With PET-OMAD-S (machine-learned potential), we obtain for InBNSb [#156] a G_VRH of 41.71 GPa, a VRH-averaged elastic modulus E of 109.2 GPa, an elastic stiffness coefficient c11 of 171.7 GPa, an elastic stiffness coefficient c12 of 66.03 GPa, an elastic stiffness coefficient c13 of 42.31 GPa and an elastic stiffness coefficient c33 of 217.8 GPa. With MACE-MPA-0 (machine-learned potential), we obtain for CoNiAl intermetallic [#156] a G_VRH of 68.88 GPa, a VRH-averaged elastic modulus E of 180.3 GPa, an elastic stiffness coefficient c11 of 253.9 GPa, an elastic stiffness coefficient c12 of 108.2 GPa, an elastic stiffness coefficient c13 of 90.42 GPa and an elastic stiffness coefficient c33 of 333.8 GPa. Calculations on HfTiSi4 [F222] with PET-OMat-S (machine-learned potential) yield a G_VRH of 90.94 GPa and a VRH-averaged elastic modulus E of 222.5 GPa. With r2SCAN, we obtain for Y2SeTe2 [#38] a G_VRH of 14.96 GPa, a VRH-averaged elastic modulus E of 40.65 GPa, a Poisson's ratio from the Hill-averaged bulk and shear moduli of 0.359, a polycrystalline longitudinal elastic wave velocity vl of 3.783 km/s, an isotropic aggregate VS of 1.775 km/s and an elastic Debye temperature θD of 180.5 K. With PET-OMat-S (machine-learned potential), we obtain for Al3Co [Pm-3m] a G_VRH of 61.90 GPa, a VRH-averaged elastic modulus E of 160.7 GPa, a max. Γ phonon freq. (computed cell) of 398.6 cm⁻¹, a mixing energy relative to Al and Co in the Fm-3m structure of -226.5 meV atom⁻¹, a Poisson's ratio from the Hill-averaged bulk and shear moduli of 0.298 and a polycrystalline longitudinal elastic wave velocity vl of 7.091 km/s. Calculations on vacancy-ordered double perovskite Rb2SnCl6 with PBE yield a G_VRH of 5.11 GPa, a VRH-averaged elastic modulus E of 13.11 GPa, an elastic stiffness coefficient c11 of 15.25 GPa, an elastic stiffness coefficient c12 of 7.43 GPa, an elastic stiffness coefficient c44 of 6.12 GPa and a Poisson's ratio from the Hill-averaged bulk and shear moduli of 0.282. With PET-MAD-S 1.6 (machine-learned potential), we obtain for cadmium zinc sulfide (CdZn4S5) [#160] a G_VRH of 28.38 GPa, a VRH-averaged elastic modulus E of 75.05 GPa, an elastic stiffness coefficient c11 of 114.0 GPa, an elastic stiffness coefficient c12 of 49.00 GPa, an elastic stiffness coefficient c13 of 43.85 GPa and an elastic stiffness coefficient c33 of 133.8 GPa. Calculations on MgZn3 intermetallic [#194] with PET-OMAD-S (machine-learned potential) yield a G_VRH of 25.15 GPa, a VRH-averaged elastic modulus E of 67.13 GPa, an elastic stiffness coefficient c11 of 91.24 GPa, an elastic stiffness coefficient c12 of 47.23 GPa, an elastic stiffness coefficient c13 of 55.99 GPa and an elastic stiffness coefficient c33 of 114.7 GPa.